First-principles data

Q: What does PBEsol give for polar orthorhombic (Pca21) ZrO2 with Yb on 12.5% of the cation sites and compensating vacancies on 3.12% of the O sites (stress-free, one quasi-random Zr28Yb4O62 cell) (remark: not checked against measurements)?
A: The unit-cell edge length a is 5.244 Å, the lattice constant b is 5.089 Å and the c-axis length is 5.115 Å.

Task: estimate the PBEsol ΔSCF on r²SCAN+rVV10 geometries result for a surface Si atom (bonded to O and 2 C, and to O of the adsorbate; 1.4 Å below the adsorbate-free surface's top heavy atom) beside reacted CF3COOH (turned into C3H4F3O2 (with CH3 from the slab, on Si)) on silylated SiO<sub>2</sub> (α-cristobalite, (101) face) with 2.4 –OSi(CH₃)₃ and 2.4 residual OH per nm² (surface concentration Γ = 0.61 nm⁻²) (remark: its lab check passed, but had no case like this; one of several forms of this termination; other products may be lower).
Answer: BE(Si 2p3/2) relative to E<sub>vac</sub> of the surface prior to adsorption (single-line experimental calibration) 106.35 eV and binding energy offset of the silicon 2p3/2 photoemission peak from the substrate's own peak -1.24 eV

Task: estimate the r2SCAN result for an In atom (bonded to 5 O; 3.84 Å from the defect) at an O vacancy (charge 0; the missing O was bonded to 2 In and 3 Zn; nearest metals Zn at 2.0 Å, In at 2.0 Å, Zn at 2.1 Å, In at 2.2 Å and Zn at 2.5 Å) in amorphous In-Zn oxide (In:Zn = 1:2) (remark: such values missed their lab check, which had only other elements; a learned potential made the glass; it may ionize in a larger cell).
Answer: C_Q (e²qQ/h) of ¹¹⁵In -144 MHz and electric-field-gradient (EFG) asymmetry η 0.85

Task: estimate the PBE0-D3(BJ)//ωB97X-D3(BJ) result for the gas-phase electron-impact dissociative ionization GaOBr + e⁻ → Br⁺ + GaO + 2e⁻ (remark: not checked against measurements).
Answer: E<sub>th</sub> (thermochemical, 0 K) 14.87 eV

Q: What does r²SCAN on HSE06 geometries give for a substitutional aluminum atom complexed with a substitutional gold atom in Si (charge -1, spin 1/2, about Cs symmetry, nucleus: Al with 3 Si at 2.43 to 2.44 Å and 1 Au at 2.53 Å, part of the defect, 3.77 Å from the atom with the most spin)?
A: The ²⁷Al quadrupolar coupling constant is 14.9 MHz and the ∫(ρ↑ − ρ↓) dV over the atom's Voronoi cell is 0.011 electrons.

Task: estimate the rev-vdW-DF2 result for adsorbed MoF<sub>5</sub> on Si-terminated tetragonal MoSi<sub>2</sub>(112) (remark: this method missed its lab check on binding energies).
Answer: harmonic Gibbs free energy of adsorption at 10 Pa and 200 °C -1.32 eV, harmonic Gibbs free energy of adsorption at 10 Pa and 300 °C -1.03 eV and harmonic Gibbs free energy of adsorption at 10 Pa and 400 °C -0.74 eV

Q: What does rev-vdW-DF2 give for the reaction Pt(MeCp)(CH3)3* → Pt(MeCp)(CH3)2* + CH3* on Si-terminated PtSi(011) (axes b < a < c) (remark: this method puts whole depositions too far uphill)?
A: The ΔE<sub>rxn</sub> (species adsorbed separately) is -2.87 eV.

Task: estimate the rev-vdW-DF2 result for SiClI<sub>2</sub>(ads) → SiClI(ads) + I(ads) on CoSi(100) with mixed Co/Si termination (remark: not checked against measurements).
Answer: ΔE<sub>rxn</sub> (species adsorbed separately) -0.08 eV

Task: estimate the r²SCAN ΔSCF on r²SCAN+rVV10 geometries result for a Cl atom (bonded to B) of intact adsorbed BCl3 on NiSi(010) (clean surface, Pnma indexing, b = shortest axis) (surface concentration Γ = 0.89 nm⁻²) (remark: its lab check passed, but had no case like this; the thin slab distorts; the surface is metastable, as it has a lower form; at best metastable, as a reacted form is lower).
Answer: Cl 2p3/2 core-level binding energy (CLBE, Fermi-level reference, aligned to one measured peak) 199.25 eV

Q: What does PBEsol give for Pt_6/GaN(10-10) (clean surface) (non-reacted adsorption configuration) (remark: the same calculation in r2SCAN+rVV10 missed its lab check; a larger cell may hold a lower, longer shape)?
A: The energy of the heaped or upright form less the flat-lying form is -0.11 eV.

Task: estimate the r2SCAN result for an O atom (bonded to 1 In, 1 Ga and 2 Zn; to 1 Ga and 2 Zn without the defect; 2.37 Å from the defect) at an O vacancy holding two H (charge 0; as two H on metals; the missing O was bonded to 3 In and 1 Ga; nearest metals Ga at 1.9 Å, In at 2.3 Å, In at 2.3 Å, In at 2.4 Å and In at 3.5 Å) in non-crystalline In–Ga–Zn oxide with [In]:[Ga]:[Zn] = 5:1:3 (remark: not checked against measurements; a learned potential made the glass; with the core hole its sign may differ).
Answer: initial-state ΔBE(O 1s) vs. the O mean in the defect-free film -0.01 eV and initial-state chemical shift of the O 1s XPS binding energy from the same atom's defect-free value 0.27 eV

Q: What does transition-state theory on optB88-vdW//r²SCAN+rVV10 give for the reaction SiMe3(NMe2) → SiMe3* + NMe2* (SiMe3(NMe2) = (dimethylamino)trimethylsilane) on clean copper (110) surface (surface cell area 1.08 nm², p = 10 Pa) (remark: r2SCAN+rVV10 missed its lab check on sticking probabilities; a lower path may exist; the product can fall back, so it assumes a further step that takes 1 s; with estimated vibrations)?
A: The log10(r<sub>net</sub> / s⁻¹) per site at 150 °C, competing reactions neglected is -8.1, the log10(r<sub>net</sub> / s⁻¹) per site at 250 °C, competing reactions neglected is -7.3, the log10(r<sub>net</sub> / s⁻¹) per site at 350 °C, competing reactions neglected is -8.4 and the log10(r<sub>net</sub> / s⁻¹) per site at 450 °C, competing reactions neglected is -9.3.

Q: What does ωB97M-V//ωB97X-D3(BJ) give for the reaction SiHClBr<sub>2</sub>(g) + e⁻ → SiHClBr⁻(g) + Br(g) (remark: not checked against measurements)?
A: The E<sub>th</sub> (thermochemical, 0 K) is 1.37 eV.

Q: What does transition-state theory on HSE06-D3(BJ)//r²SCAN+rVV10 give for the reaction N-H* + Mo(NtBu)2(NMe2)2 → N-Mo(NtBu)2(NMe2)* + HNMe2 (Mo(NtBu)2(NMe2)2 = bis(tert-butylimido)bis(dimethylamido)molybdenum) on NH<sub>2</sub>/NH<sub>3</sub>-terminated AlN(0001), with NH<sub>2</sub> on 3/4 and NH<sub>3</sub> on 1/4 of the topmost Al atoms (surface cell area 1.00 nm², p = 10 Pa) (remark: r2SCAN+rVV10 missed its lab check on sticking probabilities; a lower path may exist; the polar slab has an unscreened field)?
A: The log10 of the reaction probability per impingement at T = 250 °C is -13.2.

Task: estimate the scalar-relativistic CCSD(T) result for the sodium–aluminum neutral-atom pair in isolation (lowest-energy electronic solution found, vs. two non-interacting atoms) (remark: not checked against measurements).
Answer: potential energy of interaction with the atoms 0.8 Å apart 93.72 eV, potential energy of interaction with the atoms 0.9 Å apart 57.38 eV, potential energy of interaction with the atoms 1 Å apart 36.59 eV, potential energy of interaction with the atoms 1.1 Å apart 24.38 eV, potential energy of interaction with the atoms 1.2 Å apart 16.97 eV and potential energy of interaction with the atoms 1.3 Å apart 12.27 eV

Task: estimate the r²SCAN+rVV10 result for a slab model of the orthorhombic Pca21 HfO<sub>2</sub> (011) surface (free-standing, 7 cation layers) (polar axis [001], no adsorbates) (remark: this method missed its lab check; it may have no barrier to the lower form; only metastable).
Answer: interlayer relaxation between cation layers 1 and 2 relative to the bulk (numbered from the positive polar surface) -24.2 %, interlayer relaxation between cation layers 2 and 3 relative to the bulk (numbered from the positive polar surface) 13.5 %, interlayer relaxation between cation layers 3 and 4 relative to the bulk (numbered from the positive polar surface) -1.3 %, interlayer relaxation between cation layers 4 and 5 relative to the bulk (numbered from the positive polar surface) -1.9 %, interlayer relaxation between cation layers 5 and 6 relative to the bulk (numbered from the positive polar surface) 8.9 % and interlayer relaxation between cation layers 6 and 7 relative to the bulk (numbered from the positive polar surface) -15.6 %

Q: What does ωB97M-V//ωB97X-D3(BJ) give for the gas-phase dissociation Hf(OiPr)2⁺ → Hf(OiPr) + OiPr⁺ (rearranged) (remark: not checked against measurements)?
A: The fragmentation energy at 0 K is 4.67 eV.

Task: estimate the ωB97M(2)//PBE0-D3(BJ) result for the gas-phase reaction TiCl3(NH2) → TiCl2(NH2) + Cl.
Answer: bond strength as the dissociation enthalpy at T = 298 K 389.8 kJ mol⁻¹

Task: estimate the r2SCAN result for monoclinic (P21/c) ZrO2 with Si on 6.25% of the cation sites and Ti on 6.25% of the cation sites (stress-free, one quasi-random Zr28Si2Ti2O64 cell) (remark: the monoclinic phase is strongly distorted).
Answer: mean static dielectric constant at fixed strain 21.1, lowest principal low-frequency permittivity at constant strain, electronic plus ionic 17.5, intermediate principal static κ at fixed strain 21.8 and largest principal static relative permittivity ε^S 23.9

Task: estimate the ωB97M-V//r²SCAN+rVV10 result for (ethylcyclopentadienyl)(pyrrolyl)ruthenium adsorbed on a full inhibitor layer of acetic acid (bound by AcOH + NH2* → C2H3O2* + NH3; 4.3 per nm²), less one molecule per cell, on NH<sub>2</sub>/NH-terminated amorphous Si<sub>3</sub>N<sub>4</sub> (4.3 NH<sub>2</sub>/nm², 4.3 NH/nm²) (1.16 nm² supercell) (remark: not checked against measurements; one patch of a glass that a learned potential made; the slab has a lower form).
Answer: molecular adsorption energy (negative if bound) -1.20 eV

Q: What does CCSD(T)//PBE0-D3(BJ) give for the gas-phase reaction Si2H6 → 2 SiH3 (remark: not checked against measurements)?
A: The reaction enthalpy at 298 K is 317.1 kJ mol⁻¹.

Task: estimate the DD-r²SCAN result for a nitrogen-for-oxygen substitution in C-type Sc<sub>2</sub>O<sub>3</sub> (ground-state configuration in each charge state) (remark: the supercell may bias an open shell's anisotropy; not checked against measurements).
Answer: lower bound over defect orientations of the formation energy change per unit tensile biaxial strain in the (001) plane, defect charge 0 -47 meV/%, largest (most positive or least negative) strain derivative of the formation energy among defect orientations, (001) biaxial tension, q = 0 -7 meV/%, strain sensitivity of the defect formation energy under [110] uniaxial tensile stress, signed minimum over orientations (q = 0) -30 meV/% and dE_f/dε for uniaxial stress ∥ [110] (ε > 0 in tension, q = 0, max. over orientations) 0 meV/%

Task: estimate the LAK on r²SCAN geometries result for a Ga atom (bonded to 5 O; 3.85 Å from the defect) at an O vacancy holding one H (charge -1; as H on metal; the missing O was bonded to 3 In and 1 Zn; nearest metals Zn at 1.7 Å, In at 2.0 Å, In at 2.3 Å, In at 2.3 Å and Zn at 3.0 Å) in amorphous InGaZnO4 (remark: such values missed their lab check; a learned potential made the glass; it may ionize in a larger cell; metals trap two of the electrons, and in HSE06 such forms are almost never as stable as charge +1).
Answer: ⁷¹Ga quadrupolar coupling constant C_Q -7.7 MHz

Task: estimate the PBEsol + Boltzmann transport result for F-adsorbed hcp Ru(10-11) surface with one F adatom per surface cell (slab cut with the second layer 0.34 Å beneath the top one, 105 Å² in-plane cell) (remark: the same calculation in r2SCAN missed its lab check).
Answer: diffuse scattering fraction 1 - p (0 for specular scattering) 0.614, current-direction-averaged slope of film resistivity versus inverse thickness per surface, thick-film limit 5.56 μΩ cm nm, thickness-normalized surface resistivity contribution, Δρ·t per surface, thick film, [1-210] current direction 5.16 μΩ cm nm, thickness-normalized surface resistivity contribution, Δρ·t per surface, thick film, [10-1-2] current direction 5.96 μΩ cm nm, diffuse scattering cross section per defect 10.0 Å² and increase in ρt over the clean surface, normalized to 1 defect per nm² 0.91 μΩ cm nm

Task: estimate the ωB97M-V//r²SCAN+rVV10 result for an inhibitor layer of butylphosphonic acid (bound by BuPO3H2 + OH* → PC4H10O3* + H2O) on amorphous WO<sub>3</sub> slab with a surface OH density of 4.1 per nm², modeling the native oxide on tungsten (1.46 nm² supercell) (remark: r2SCAN+rVV10 missed its lab check on layers' densities and losses; one more molecule would fit; one patch of a glass that a learned potential made).
Answer: saturation coverage θ<sub>sat</sub> (filled until no sites remain or further molecules gain over 0.6 eV less than the first) 2.0 molecules per nm²

Q: What does transition-state theory on rev-vdW-DF2//r²SCAN+rVV10 give for Mo(C6H6)2 adsorbed on hydroxylated monoclinic ZrO<sub>2</sub>(-111) facet bearing 4.5 bridging OH groups per square nanometer (surface cell area 1.33 nm², p = 10 Pa) (remark: not checked against measurements; a structure isn't fully relaxed)?
A: The log10 of the equilibrium fractional coverage by the intact molecule at 250 °C, ignoring reactions is -6.2.

Q: What does LAK + Boltzmann transport with a constant mean free path give for SrCd<sub>2</sub> (#74) (r2SCAN-relaxed structure, a < b < c) (remark: the same calculation in r2SCAN missed its lab check)?
A: The normal Hall coefficient at 295 K (low field along a, negative for n-type conduction) is -2.91 ×10⁻¹⁰ m³/C, the low-field ordinary Hall constant at 295 K for a field applied along the b direction (positive if hole-like) is 1.63 ×10⁻¹⁰ m³/C, the ordinary Hall coefficient R<sub>0</sub> in the low-field limit (T = 295 K, H ∥ c, negative for electrons) is 1.29 ×10⁻¹⁰ m³/C and the ordinary R<sub>H</sub> at 295 K (low-field limit, directional average, negative if electron-like) is 0.005 ×10⁻¹⁰ m³/C.

Q: What does transition-state theory with Eckart tunneling on ωB97M-V//ωB97X-D3(BJ) give for the gas-phase protolysis ZnCl2 + HI → ZnClI + HCl (remark: this method missed its lab check on rates)?
A: The log10 of the ratio of reaction rate to collision rate at 100 °C in the high-pressure limit is -3.8, the log10 of the ratio of reaction rate to collision rate at 200 °C in the high-pressure limit is -3.6, the log10 of the ratio of reaction rate to collision rate at 300 °C in the high-pressure limit is -3.4 and the log10 of the ratio of reaction rate to collision rate at 400 °C in the high-pressure limit is -3.2.

Q: What does r²SCAN+rVV10 give for adsorption structure of ZnCl<sub>2</sub> on bare, non-hydroxylated β-Ga<sub>2</sub>O<sub>3</sub>(010) (associative (non-dissociative) adsorption at 0.73 nm⁻²) (remark: the surface is metastable, as it has a lower form; at best metastable, as a reacted form is lower in r2SCAN+rVV10)?
A: The deformation energy of the substrate is 0.85 eV, the deformation energy of the adsorbate is 0.63 eV, the adsorbate-slab interaction energy, excluding deformation energies is -4.61 eV, the E<sub>c</sub>^nl contribution to E<sub>ads</sub> is -0.38 eV, the change in zero-point energy upon adsorption is 0.04 eV and the highest adsorbate harmonic frequency is 382 1/cm.

Task: estimate the r2SCAN result for P42/nmc-phase ZrO<sub>2</sub> whose cation sites are 6.25% Gd and whose O sites are 1.56% vacant, the vacancies compensating the dopant (polar-phase (001) in-plane lattice, ε<sub>∥</sub> = +1%, this phase in its lowest-energy epitaxial orientation, single quasirandom Zr<sub>30</sub>Gd<sub>2</sub>O<sub>63</sub> supercell) (remark: not checked against measurements; the tetragonal cell has distorted in this method).
Answer: smallest of the three pseudocubic lattice parameters 5.137 Å, intermediate pseudo-cubic cell parameter 5.150 Å and longest edge of the pseudocubic cell 5.345 Å

Task: estimate the r²SCAN+rVV10 result for NaCl-type MgO with 4 Be substituted for Mg per 16 formula units (lowest arrangement found, stress-free, space group Pmn21) (remark: not checked against measurements).
Answer: O character of the VBM 0.96, O character of the CBM 0.48, Be character of the CBM 0.26 and Mg character of the CBM 0.25

Task: estimate the r²SCAN-D4//ωB97X-D3(BJ) result for the gas-phase dissociative ionization e⁻ + InF3(thf) → InF2(thf) + F⁺ + 2 e⁻ (thf: tetrahydrofuran) (remark: not checked against measurements).
Answer: E<sub>th</sub> (thermochemical, 0 K) 22.17 eV